r²SCAN run on In-Ga-Zn oxide (amorphous, 2:1:2 metal atomic ratio), O atom (bonded to 3 In and 1 Zn at 2.02 to 2.24 Å), defect-free, quenched sample 2 (remark: such values missed their lab check; a learned potential made the glass) finished: C_Q (e²qQ/h) of ¹⁷O = -2.29 MHz, EFG asymmetry parameter η = 0.62
transition-state theory on ωB97M-V//r2SCAN+rVV10 run on amorphous SiO2 with 4.1×10¹⁴ OH/cm², tricarbonyl(trimethylenemethane)ruthenium adsorbed on a full inhibitor layer of tris(dimethylamino)(methyl)silane (bound by SiMe(NMe2)3 + H* → SiC5H15N2* + C2H7N; 1.4 per nm²), less one molecule per cell,, 1.45 nm² cell (remark: not checked against measurements; one patch of a glass that a learned potential made; the slab has a lower form; with estimated vibrations) finished: k_B T² d ln k_des/dT for molecular desorption at 250 °C = 0.74 eV, common logarithm of k_des in s⁻¹ for the molecularly adsorbed species leaving intact at 150 °C = 8.8, common logarithm of k_des in s⁻¹ for the molecularly adsorbed species leaving intact at 250 °C = 10.5, common logarithm of k_des in s⁻¹ for the molecularly adsorbed species leaving intact at 350 °C = 11.6
HSE06 run on wurtzite AlN with 41.7% Cr on the cation sublattice, stress-free, one quasi-random Al28Cr20N48 cell (remark: this method missed its lab check; an electronic state is unsure) finished: computed electronic band gap (counting any defect levels) = 0.98 eV
B3LYP-D4/C-PCM run on the second transition state in the aqueous oxidation of the Ge-Ge bond of GeH(GeH3)F-GeH3 (a cluster model of germanium) by peracetic acid, 3 further explicit waters, etchant at 1 mol/L, multistep oxidation; at this point: Ge-O forms, Ge-Ge breaks and O-O breaks finished: Ge-Ge bond distance (bond to the leaving group) = 2.586 Å, magnitude of the imaginary vibrational frequency = 466 cm⁻¹
r2SCAN+rVV10 on rescaled r2SCAN geometries run on tantalum in Im-3m, #229, F interstitial defect (F_{i}), most stable site, F next to 6 Ta, F taken from HF with release of H2 (remark: not checked against measurements) finished: heat of solution without zero-point correction = 0.88 eV, energy of dissolution (r2SCAN ZPVE included) = 0.82 eV
RPBE on r2SCAN geometries run on Au substituting for Ta in amorphous Ta50N32O18, mean over sites (remark: not checked against measurements; a learned potential made the glass; only 2 sites gave a value; sites were chosen for an easy hop of the host's atom) finished: barrier to jump into a neighbouring Ta vacancy = 2.08 eV
r2SCAN+rVV10//rev-vdW-DF2 run on CC(O)CC(CF3)O* on Al-terminated θ-CuAl2(001) (remark: the same calculation in rev-vdW-DF2 missed its lab check; the surface itself rearranges) finished: formation energy referenced to gas-phase CH4, H2O, HF and H2 = 8.22 eV
PBEsol on HSE06 geometries run on monoclinic hafnia in P21/c, #14, Au interstitial defect (Au_{i}), charge 0, spin 1/2, about C1 symmetry, nucleus: O with 3 Hf at 2.15 to 2.31 Å and 1 Au at 2.17 Å, 2.17 Å from the atom with the most spin (remark: this charge is never the stable one) finished: ¹⁷O isotropic hyperfine coupling constant = -22.9 MHz, anisotropic ¹⁷O hyperfine coupling constant b (A∥ = a + 2b) = -12.2 MHz, electric quadrupole interaction constant eQV_zz/h of O-17 = -2.98 MHz, spin density integrated over the atom's Voronoi cell = 0.073 electrons
harmonic transition-state theory on r2SCAN+rVV10//rev-vdW-DF2 run on reaction Ir(acac)3* → Ir(acac)2* + acac* on Ir(111) precovered with 1.2 acac per nm², 1.61 nm² cell, acac: acetylacetonate (remark: the same calculation in rev-vdW-DF2 missed its lab check on clean surfaces' barriers; the barrier may be far too high, as the path may not begin at the reactant's lowest pose; DFT didn't follow the whole path; may be too fast, as any rise to the separated fragments isn't counted) finished: log10 of the forward rate coefficient in s⁻¹ at 200 °C = -0.9, log10 of the forward rate coefficient in s⁻¹ at 300 °C = 1.7, log10 of the forward rate coefficient in s⁻¹ at 400 °C = 3.5
r²SCAN run on diniobium nitride in P-31m, #162, Ag diffusion via vacancies, on Nb's site, paired with a vacancy of Nb finished: Bader charge on Ag at the saddle point = -0.36 e, transition-state silver magnetic moment = 0.0 Bohr magnetons, saddle-point relaxation volume = 0.7 Å^3, minimum Ag-N distance at the transition state = 2.33 Å, minimum Ag-Nb distance at the transition state = 2.74 Å
RPBE on r2SCAN geometries run on zirconium diboride in P6/mmm, #191, W diffusion via vacancies, on Zr's site, paired with a vacancy of Zr (remark: not checked against measurements; activation energies built on it missed their lab check) finished: activation energy for migration within the (001) plane = 6.59 eV, upper bound on the 3D migration barrier = 8.06 eV, highest transition-state energy among the impurity hops, referenced to the ground-state impurity–vacancy complex = 6.59 eV
r²SCAN run on In-Ga-Zn oxide (amorphous, 4:2:3 metal atomic ratio), Zn atom (bonded to 4 O; 2.33 Å from the defect) at an O vacancy holding one H (charge -1; as H on metal; the missing O was bonded to 1 In, 1 Ga and 2 Zn; nearest metals In at 1.4 Å, In at 2.1 Å, In at 2.1 Å, Zn at 3.0 Å and Ga at 3.4 Å) (remark: such values missed their lab check; a learned potential made the glass; metals trap two of the electrons, and in HSE06 such forms are almost never as stable as charge +1) finished: electric quadrupole interaction constant C_Q(⁶⁷Zn) = 31.8 MHz, EFG asymmetry parameter η = 0.48
r2SCAN ΔSCF run on amorphous gallium zinc oxide with an atomic Ga:Zn ratio of 1:5, Zn atom (neighbours O at 1.90, 1.92 and 1.94 Å; nearest metal Zn at 2.91 Å; 2.26 Å from the defect) at an O vacancy (charge +2; the missing O was bonded to 1 Ga and 3 Zn; nearest metals Zn at 2.3 Å, Zn at 2.4 Å, Ga at 2.7 Å, Zn at 2.7 Å and Zn at 3.2 Å) (remark: not checked against measurements; a learned potential made the glass; without the cell's charged background, about 0.2 eV higher per unit of positive charge) finished: core-electron binding energy shift ΔCEBE of Zn 2p from the Zn mean in the defect-free film = 1.27 eV
optB88-vdW//r2SCAN+rVV10 run on bare (0001) face of ruthenium, MoO2Cl2 adsorbed on a full inhibitor layer of butylphosphonic acid (bound by BuPO3H2 → PC4H10O3* + ½ H2; 5.7 per nm²), 1.57 nm² cell (remark: not checked against measurements; the adsorbed precursor is ionized, so this holds only at about one per cell; the reference layer relaxed to a lower form) finished: adsorption energy for molecular (undissociated) adsorption, negative if favourable = -0.91 eV
PBEsol (partly with r2SCAN force constants) + T-matrix and Boltzmann transport run on 4H-SiC in P63mc, Zn on Si's site, 4H polytype, hexagonal (h) Si site, neutral, 2 unpaired electrons, 1e20 defects/cm³, 300 K, relaxation-time approximation (remark: the same calculation in r2SCAN missed its lab check; leaves out scattering by the defect's spin or reorientation; rough, as its electronic state depends on the k-points; sensitive to a small gap between the defect's levels) finished: frequency up to which the spectral thermal conductivity integrates to 50% of κ_lat = 2.5 THz, cutoff phonon mean free path for 50% accumulation of κ_lat = 1500 nm
ωB97X-D3(BJ) run on gaseous WMe3⁻, triplet, anion of: trimethyltungsten finished: charge on the W atom from Hirshfeld population analysis (HPA) = -0.01 e, sum of Hirshfeld atomic charges within each CH3 ligand = -0.33 e, W Hirshfeld spin population = 1.89, Hirshfeld spin population per CH3 ligand = 0.04